DFT results

aqueous oxidation of the Si-As bond of SiH2(OH)-AsH2 (a cluster model of arsenic-doped silicon) by HO2⁻, stepwise oxidation mechanism, 3 additional explicit waters, etchant concentration 1 mol/L
functional: DLPNO-CCSD(T)/CBS//B3LYP-D4 plus ωB97M-V/SMD solvation
remark: this method missed its lab check
reactant-complex free energy at 25 °C, referenced to the free reactants: -12.6 kJ mol⁻¹
Gibbs energy of activation Δ‡G for TS1 measured from the isolated reactants (formation of the Si-O bond, 25 °C): 25.7 kJ mol⁻¹
Gibbs free energy of the intermediate (adduct) relative to the separated reactants at 25 °C: -5.9 kJ mol⁻¹
relative Gibbs energy of TS2 at 25 °C (forming As–O, breaking Si–As and O–O, transferring H, separated reactants = 0): 15.2 kJ mol⁻¹
G_rel of the product complex (25 °C, reference: infinitely separated reactants): -391.3 kJ mol⁻¹

H-terminated Si(100)-(2×1) (initially one H per dimer atom) with 5.1 H atoms per nm² replaced by F, recoil ejection of SiF from the surface, SiF with 3 Si-Si bonds to the surface given 8.61 eV of translational energy straight out along the normal, its Si starting 1.52 Å under the highest atom, single run in a 1.18 nm² cell at 0 K
functional: r²SCAN molecular dynamics
backward pull on the SiF unit 8.8 fs into the trajectory: 3.38 eV/Å
backward pull on the SiF unit 19.3 fs into the trajectory: 4.50 eV/Å
backward pull on the SiF unit 29.8 fs into the trajectory: 2.57 eV/Å
backward pull on the SiF unit 44.8 fs into the trajectory: 1.21 eV/Å
backward pull on the SiF unit 61.3 fs into the trajectory: 1.09 eV/Å
backward pull on the SiF unit 79.3 fs into the trajectory: 1.03 eV/Å

V_N near the Si3N4/Al0.25Ga0.75N interface on the polar faces of Al0.25Ga0.75N, 1.5 Å into the amorphous Si3N4 from interface 1, the metal face, (0001), of Al0.25Ga0.75N against Si3N4, total charge +2, reaction: H in the N vacancy → the vacancy + H on a nearby anion
functional: HISS
remark: one path at one site in one model; not checked against measurements
forward activation energy: 1.66 eV
reverse barrier: 2.61 eV
ΔE = E_final − E_initial: -0.95 eV

gas-phase ion-pair formation e⁻ + Rh(acac)(CO) → Rh(CO)⁺ + acac⁻ + e⁻, acac: acetylacetonato
functional: ωB97M-V//ωB97X-D3(BJ)
remark: not checked against measurements
thermochemical threshold at 0 K: 8.29 eV

atomic Cl adsorbed on Ni/Si-terminated NiSi(111) precovered with 1.9 acac per nm², 1.54 nm² cell, acac: acetylacetonate
functional: optB88-vdW//rev-vdW-DF2
remark: the same calculation in rev-vdW-DF2 missed its lab check on clean surfaces; the clean surface's cell may differ in width
coverage-induced change in adsorption energy from the clean surface (positive if weaker): 0.00 eV

clean GaN(10-10) slab, O atom (bonded to H and C, and to Ga of the surface; donating an H bond to N) of intact adsorbed EtOH, adsorbed at an areal density of 1.01/nm²
functional: PBEsol ΔSCF on r²SCAN+rVV10 geometries
remark: not checked against measurements; at best metastable, as a reacted form is lower
core-level O 1s binding-energy shift (relative to O bonded to H and C in gaseous EtOH): -1.39 eV

amorphous In-Ga-Zn oxide (In:Ga:Zn = 1:3:2), In atom (bonded to 5 O; 3.88 Å from the defect) at interstitial H (charge -1; as H on metal; nearest metals Ga at 1.5 Å, Zn at 2.5 Å, In at 2.5 Å, Ga at 3.0 Å and Zn at 3.4 Å)
functional: r2SCAN meta-GGA
remark: not checked against measurements; a learned potential made the glass; usually not the lowest form at this charge; without the cell's charged background, about 0.2 eV higher per unit of positive charge; with the core hole its sign may differ
In 1s BE shift (initial state only) vs. mean In BE of the defect-free film: -0.35 eV
In 1s binding energy shift in the initial-state approximation, relative to the same atom without the defect: -0.54 eV

the reaction SiIN(C(CH3)(NCH(CH3)2))(CH(CH3)2)* → iPr-amd* + SiI* on Co/Si-terminated CoSi(100), iPr-amd: N,N'-diisopropylacetamidinate
functional: RPBE//rev-vdW-DF2
remark: not checked against measurements
energy of reaction with all species adsorbed separately: -0.64 eV

La- and Ta-codoped o-Hf0.5Zr0.5O2 (Pca2₁), La at 3.12% and Ta at 3.12% of the cation sublattice, zero stress, single Hf15Zr15LaTaO64 SQS, homogeneous polarization switching via the tetragonal phase
functional: r²SCAN+rVV10
mean distance moved by the anions relative to the cations: 0.569 Å
path-averaged dynamical charge of the anion: -1.96 e

free pair of neutral zirconium and barium atoms, energies in the center-of-mass system, collision at zero impact parameter, lowest state found
functional: scalar-relativistic r²SCAN
remark: not checked against measurements; r2SCAN's free Zr atom has a configuration that isn't the lowest in CCSD(T)
closest-approach distance at 1 eV: 2.188 Å
closest-approach distance at 3 eV: 2.048 Å
closest-approach distance at 10 eV: 1.818 Å
closest-approach distance at 30 eV: 1.564 Å
closest-approach distance at 100 eV: 1.260 Å

gas-phase dissociation Mo(CNMe) → Mo + CNMe, CNMe: methyl isocyanide
functional: ωB97M-V//ωB97X-D3(BJ)
remark: not checked against measurements; a ground state's spin is unsure
dissociation energy at 0 K: 0.48 eV

perovskite SrHfO3 with 1 Ga for Hf and 1 Ta for Hf in 8 formula units, lowest arrangement found, stress-free, space group P-1, pseudocubic axes a ≤ b ≤ c, single domain at 0 K and fixed strain
functional: GGA-PBEsol
remark: the same calculation in r2SCAN+rVV10 missed its lab check
average static permittivity ⟨εs⟩: 33.2
total (electronic + ionic) dielectric constant along a: 33.0
b-axis static dielectric constant: 31.2
static k value in the c direction: 35.2

Th at the fcc Ir Σ9 (114)[1-10] symmetric tilt GB, solute at the Ir site with the most free volume, 1 atom per 1.25 nm²
functional: r2SCAN meta-GGA
remark: this method missed its lab check
segregation energy from substitutional solution in bulk iridium (negative when the solute is bound): -3.50 eV

the aqueous oxidation of the Si-H bond of SiH-H on an edge of a ten-atom cage cut from silicon and capped with H, as on a (100) face (a cluster model of silicon) by H2O2, 3 further explicit waters, etchant at 1 mol/L, multistep oxidation
functional: ωB97M-V/SMD//B3LYP-D4
remark: this method missed its lab check; in ωB97M-V/SMD it lies below a neighboring minimum, so is no barrier from that side
ΔG‡(TS1) relative to separated reactants (Si–O formation + 2 H transfers, 25 °C): 101.5 kJ mol⁻¹

the reaction CH2CHCCH2O* → CHCHCCH2O* + H* on Ru(10-11)
functional: RPBE//rev-vdW-DF2
remark: not checked against measurements
energy of reaction with all species adsorbed separately: -0.21 eV

gaseous Pt(MeCp)Me2, name: dimethyl(methylcyclopentadienyl)platinum
functional: binary-encounter-Bethe (BEB) theory on Hartree-Fock orbitals with an ωB97M-V threshold
remark: not checked against measurements; Hartree-Fock's electronic state may differ from DFT's
Maxwellian electron-impact ionization rate coefficient at Te = 2 eV: 9.8e-16 m³/s
Maxwellian electron-impact ionization rate coefficient at Te = 3 eV: 6.2e-15 m³/s
Maxwellian electron-impact ionization rate coefficient at Te = 5 eV: 3.6e-14 m³/s
Maxwellian electron-impact ionization rate coefficient at Te = 10 eV: 1.8e-13 m³/s

bare W(110), reaction HfCl4 → HfCl3* + Cl* at a full inhibitor layer of N,N-dimethylaniline (bound by PhNMe2 → C8H10N* + ½ H2; 2.0 per nm²), 1.48 nm² cell, gas at 10 Pa
functional: transition-state theory on r²SCAN+rVV10
remark: not checked against measurements; with estimated vibrations
Arrhenius activation energy Ea with the adsorbed state as initial state, T = 250 °C: 0.27 eV
log10 of the pre-exponential factor for the reaction from the adsorbed state in s⁻¹ at 250 °C: 13.1
lg(k/s⁻¹) for the reaction starting from the adsorbed state, 250 °C: 10.5
log10 of the back-reaction rate constant in s⁻¹ at 250 °C: 12.1
log10 of the gross forward rate per site in s⁻¹ at 250 °C, not corrected for the reverse reaction: 4.1

gaseous BF(NH2)2, name: diaminofluoroborane
functional: ωB97X-D3(BJ)
zero-point vibrational energy: 1.645 eV
min. harmonic vib. freq.: 276 cm-1
highest harmonic vibrational frequency: 3755 cm-1

tetragonal (P42/nmc) HfO2 doped with 6.25 at.% Sn (cation basis), polar-phase (111) in-plane lattice, ε∥ = -2%, this phase in its lowest-energy epitaxial orientation, single quasirandom Hf30Sn2O64 supercell
functional: DFT-LDA
remark: the same calculation in r2SCAN+rVV10 missed its lab check; the tetragonal cell is distorted, and is tetragonal only on average
orientationally averaged static dielectric constant, clamped cell: 22.1
static ε^S33 in the film frame, fourfold axis at ~55° to the film normal: 17.8
lowest principal static dielectric constant at constant strain: 16.3
intermediate principal clamped static permittivity ε^S: 20.6
maximum principal static dielectric constant, strain-clamped: 29.3

amorphous oxide with a metal composition of In:Ga:Zn = 3:2:1, O atom (neighbours Ga at 1.95 Å (which has 4 O), Ga at 1.98 Å (4 O), Zn at 2.00 Å (4 O), In at 2.06 Å (4 O); 2.88 Å from the defect) at an O vacancy holding one H (charge +1; as H on metal; the missing O was bonded to 2 In, 1 Ga and 1 Zn; nearest metals Ga at 1.9 Å, Zn at 2.5 Å, In at 2.7 Å, In at 3.1 Å and In at 3.6 Å)
functional: LAK on r²SCAN geometries
remark: such values missed their lab check; a learned potential made the glass
¹⁷O quadrupole coupling C_Q (eQV_zz/h): 0.92 MHz
quadrupolar asymmetry: 0.17

gas-phase ion-pair formation e⁻ + LaCl2(NMe2) → LaCl(NMe2)⁺ + Cl⁻ + e⁻
functional: r²SCAN-D4//ωB97X-D3(BJ)
remark: not checked against measurements
thermochemical threshold at 0 K: 6.88 eV

cyclopentadiene dehydrogenation (C5H6* → C5H5* + H*) on Al/Ir-terminated IrAl(110)
functional: rev-vdW-DF2
C–H distance in the transition state, breaking bond: 1.58 Å
magnitude of the TS imaginary frequency with the slab atoms held fixed: 1267 cm-1
q_Bader(ads) at the TS: -0.67 e
zero-point energy correction to the forward activation energy: -0.18 eV

wz-Al0.67Sc0.33N with a cation-site Ga concentration of 25%, cell and ions relaxed to zero stress, single Al20Sc16Ga12N48 SQS cell
functional: r²SCAN+rVV10
mass density: 4.064 g cm⁻³
effective polar phonon frequency (⊥ c): 584 cm-1
effective polar phonon frequency for E ∥ c: 483 cm-1

rutile cell of 8 TiO2 formula units with substitution of 2 Ga for Ti and 2 Cl for O, lowest-energy configuration found, relaxed to zero stress, space group Cm
functional: DFT-LDA
remark: not checked against measurements
computed energy band gap: 2.2 eV

aqueous equilibrium [Ce(H2O)8]³⁺ + C6H5O7³⁻ ⇌ [Ce(C6H5O7)(H2O)6] + 2 H2O, ligand, in any protonation state: citrate
functional: PBE0-D3(BJ)/SMD//B3LYP-D4 with no outer waters
remark: the same calculation in ωB97M-V/SMD missed its lab check; the method's mean absolute error on like measurements is 8.8 log units
log K for binding at 25 °C: 20.1

bilayer of MoSSe (Se-Mo-S from the bottom) on MoSSe (S-Mo-Se from the bottom) in AbA CbC stacking, stacking listed bottom to top, anions in uppercase
functional: optB86b-vdW
remark: not checked against measurements; sensitive to the choice of valence shells
relative energy with respect to AbA BaB stacking: 27.36 meV per unit cell
interlayer spacing d (between the facing atomic planes): 3.349 Å

amorphous In-Zn-O with In:Zn = 1:1, Zn atom (neighbours O at 2.04, 2.06, 2.17 and 2.21 Å; H at 1.65 Å; nearest metal Zn at 2.96 Å; 1.65 Å from the defect) at interstitial H (charge -1; as H on metal; nearest metals Zn at 1.7 Å, Zn at 1.8 Å, In at 2.8 Å, Zn at 2.9 Å and Zn at 3.1 Å)
functional: HSE06 on r²SCAN geometries
remark: such values missed their lab check; a learned potential made the glass; usually not the lowest form at this charge
electric quadrupole interaction constant C_Q(⁶⁷Zn): -14.7 MHz
quadrupolar asymmetry: 0.76

molybdenum, Mo-vacancy-assisted migration of Mo-site Cr, path: the lowest for long-range travel
functional: GGA-PBEsol
remark: a rival form or path lies close; this method missed its lab check
activation energy for migration under hydrostatic strain, volume change -1.5%: 1.233 eV
activation energy for migration under hydrostatic strain, volume change +1.5%: 1.232 eV
minimum hopping barrier among orientations at ε_biaxial = -2% in the (110) plane: 1.124 eV
minimum hopping barrier among orientations at ε_biaxial = +2% in the (110) plane: 1.136 eV
Em under [100] uniaxial stress at -1% strain (most favourable orientation): 1.232 eV
Em under [100] uniaxial stress at +1% strain (most favourable orientation): 1.237 eV

bixbyite In2O3 in Ia-3, C on O's site next to a vacancy of O, charge 0, C1 symmetry, further mode above the host's phonon bands: the only one, largest on a C with 4 In as neighbours
functional: r2SCAN meta-GGA
remark: the defect has a further local mode, which wasn't calculated
harmonic wavenumber: 652 cm-1

amorphous SiO2 with 4.1 OH per nm², band of the O-H stretch of OH bonded to Si (2 modes per cell) at the reacting site before the step O-H* + HfCl4 → O-HfCl3* + HCl, 1.5 nm² cell
functional: GGA-PBEsol
remark: not checked against measurements; one small patch, and a learned potential made the glass; rough, from few k-points
in-plane infrared intensity Ix + Iy per cell: 110 km/mol

wurtzite CoO(0001) with 5.7 bridging OH per nm² (a model of native cobalt oxide), reaction [C2H3O2]* + MoO2Cl2 → Cl* + [C2H3O2]MoO2Cl* at a full inhibitor layer of acetic acid (bound by AcOH + OH* → C2H3O2* + H2O; 5.7 per nm²), less one molecule per cell,, 1.40 nm² surface unit cell
functional: r²SCAN+rVV10
remark: not checked against measurements; from a constrained structure, not a true saddle
ETS relative to the separated reactants: -0.60 eV
activation energy from the adsorbed state: 1.25 eV

bare AlN(10-10), band of the rock of CH3 bonded to Si (the highest in wavenumber of 3 such; one mode per cell) at the reacting site after the step SiMe3(NMe2) → SiMe3* + NMe2*, 0.9 nm² supercell
functional: r²SCAN+rVV10
remark: the product may have lower forms
contrib. of named motion to band: 59 %